According to r2SCAN-D4//ωB97X-D3(BJ), gaseous RhO⁺ (triplet, cation of: rhodium monoxide) (remark: the singlet is spin-contaminated, so the true gap is probably about twice this) has an electronic energy of the singlet relative to the triplet of 0.36 eV.
According to r2SCAN-D4//ωB97X-D3(BJ), gaseous IrCp(N2) (name: (cyclopentadienyl)(dinitrogen)iridium) (remark: the singlet is spin-contaminated, so the true gap is probably about twice this) has an electronic energy of the singlet relative to the triplet of 0.17 eV.
At the ωB97M-V//ωB97X-D3(BJ) level, gaseous MoCpMe2⁺ (triplet, cation of: (cyclopentadienyl)dimethylmolybdenum) (remark: a ground state's spin is unsure) shows an electronic energy of the singlet relative to the triplet of 0.08 eV.
According to B2GP-PLYP-D3(BJ)//ωB97X-D3(BJ), gaseous PdF4 (name: palladium tetrafluoride) (remark: the singlet is spin-contaminated, so the true gap is probably about twice this) has an electronic energy of the singlet relative to the triplet of 0.24 eV.
At the r2SCAN-D4//ωB97X-D3(BJ) level, gaseous ReOBr (name: bromooxorhenium) (remark: the singlet is spin-contaminated, so the true gap is probably about twice this) shows an electronic energy of the singlet relative to the triplet of 0.25 eV.
According to r2SCAN-D4//ωB97X-D3(BJ), gaseous NbS⁺ (triplet, cation of: niobium monosulfide) (remark: the singlet is spin-contaminated, so the true gap is probably about twice this) has an electronic energy of the singlet relative to the triplet of 0.15 eV.
According to PBE0-D3(BJ)//ωB97X-D3(BJ), gaseous MoMeF4⁻ (triplet, anion of: tetrafluoro(methyl)molybdenum) (remark: the singlet is spin-contaminated, so the true gap is probably about twice this) has an electronic energy of the singlet relative to the triplet of 0.41 eV.
According to ωB97M-V//ωB97X-D3(BJ), gaseous RhCp(PMe3) (name: (cyclopentadienyl)(trimethylphosphine)rhodium) (remark: the singlet is spin-contaminated, so the true gap may differ much; a ground state's spin is unsure) has an electronic energy of the singlet relative to the triplet of 0.10 eV.
At the B2GP-PLYP-D3(BJ)//ωB97X-D3(BJ) level, gaseous SnEt⁻ (triplet, anion of: ethyltin) (remark: the singlet is spin-contaminated, so the true gap is probably about twice this) shows an electronic energy of the singlet relative to the triplet of 0.21 eV.
According to PBE0-D3(BJ)//ωB97X-D3(BJ), gaseous Ru(Me-amd)⁺ (triplet, cation of: (N,N'-dimethylacetamidinato)ruthenium) (remark: the singlet is spin-contaminated, so the true gap is probably about twice this) has an electronic energy of the singlet relative to the triplet of 0.31 eV.
According to B2GP-PLYP-D3(BJ)//ωB97X-D3(BJ), gaseous WCp(CO)2⁻ (triplet, anion of: dicarbonyl(cyclopentadienyl)tungsten) (remark: a ground state's spin is unsure) has an electronic energy of the singlet relative to the triplet of -0.20 eV.
According to B2GP-PLYP-D3(BJ)//ωB97X-D3(BJ), gaseous WOF⁺ (triplet, cation of: fluorooxotungsten) (remark: the singlet is spin-contaminated, so the true gap is probably about twice this) has an electronic energy of the singlet relative to the triplet of 0.29 eV.